{"formula": "BaCuSi", "sg": "P4/nmm", "case": "neutral Si vacancy, 24-atom cell", "xc": "GGA-PBEsol", "density of states within about 0.4 eV of the Fermi level [states/eV per atom]": 0.585}
{"formula": "Pd3AuP8 (palladium gold phosphide)", "sg": "R-3", "xc": "r2SCAN meta-GGA", "density of states within about 0.4 eV of the Fermi level [states/eV per atom]": 0.352}
{"formula": "NbIr3", "sg": "Pm-3m", "case": "Co substituting for Ir, 4.17% Co", "xc": "DFT-LDA", "density of states within about 0.4 eV of the Fermi level [states/eV per atom]": 0.499}
{"formula": "Ti2IrSi2 (titanium iridium silicide)", "sg": "P4/mbm", "xc": "HISS", "density of states within about 0.4 eV of the Fermi level [states/eV per atom]": 0.271}
{"formula": "Co-Pd-Ni compound Co3Pd5Ni2", "sg": "P3m1", "case": "Rh incorporated on the Co sublattice (site 2 of 3), 11.1% Rh", "xc": "r2SCAN meta-GGA", "density of states within about 0.4 eV of the Fermi level [states/eV per atom]": 1.059, "spin polarisation near the Fermi level [%]": -63.43, "net spin moment of the cell [μB]": 26.67, "largest spin moment on one atom [μB]": 2.215}
{"formula": "Ti6PtNiSi8 (titanium platinum nickel silicide)", "sg": "Pm", "case": "neutral Ti vacancy defect (site 2 of 6), 32-atom cell", "xc": "SCAN+rVV10", "density of states within about 0.4 eV of the Fermi level [states/eV per atom]": 0.545}
{"formula": "Pt-Pd compound Pt4Pd3", "sg": "Immm", "case": "neutral Pd vacancy defect (next to 6 Pd and 6 Pt), 35-atom cell", "xc": "SOGGA", "density of states within about 0.4 eV of the Fermi level [states/eV per atom]": 1.602}
{"formula": "Sc-Ir-Co-In compound ScIrCoIn", "sg": "F-43m", "case": "Hf incorporated on the Sc sublattice, 1 in 8", "xc": "r2SCAN meta-GGA", "density of states within about 0.4 eV of the Fermi level [states/eV per atom]": 0.482}